Calculated properties

binary-encounter-Bethe (BEB) theory on G0W0 levels//ωB97X-D3(BJ) gives gaseous ZrO(OH) (name: hydroxooxozirconium) (remark: not checked against measurements) a peak electron-impact TICS of 9.16 Å² and an incident electron energy at maximum ionization cross section of 76 eV.